When a slab model of the antipolar orthorhombic Pbca ZrO2 (010) surface (free-standing, 6 cation layers) (hkl in the 10.1 × 5.3 × 5.1 Å cell setting, 2 HF/51 Å² adsorbed on each face) is calculated with r²SCAN+rVV10 (remark: not checked against measurements), the mean d(M–OH) for surface OH bonded to 2 cations is 2.19 Å and the average net charge from Bader analysis of surface OH attached to 2 metal centers is -0.66 e.

We ran r²SCAN+rVV10 on a free-standing (101) film of 6 cation layers cut from rutile (P42/mnm) GeO2 (2×1 cell, with 5 HF taken up on each face per 46 Å² cell) (remark: not checked against measurements; some molecules are loosely bound and turn easily; sensitive to the arrangement of H) and found that its average bond length d of OH with 2 cation neighbors on the lower-vacuum-level side is 1.88 Å, its average Bader charge of OH bonded to 2 cations on the surface with the lower vacuum level is -0.61 e and its mean Bader charge of H2O bound to no cations (at the face with the lower vacuum level) is 0.08 e.

We ran r²SCAN+rVV10 on an unsupported 6-cation-layer HfO2 (010) slab cleaved from the centrosymmetric orthorhombic Pbcn phase (hkl in the 4.9 × 5.7 × 5.2 Å cell setting, 2 H2O/25 Å² adsorbed on each face) (remark: not checked against measurements; it may have no barrier to the lower form; sensitive to the arrangement of H; only metastable) and found that its average bond length d of OH with 2 cation neighbors on the lower-vacuum-level side is 2.13 Å, its average Bader charge of OH bonded to 2 cations on the surface with the lower vacuum level is -0.70 e, its average cation–H2O bond length for H2O coordinated to 1 cation on the lower-vacuum-level face is 2.26 Å and its average H2O Bader charge on the termination with the lower vacuum level (species bound to 1 cation) is 0.00 e.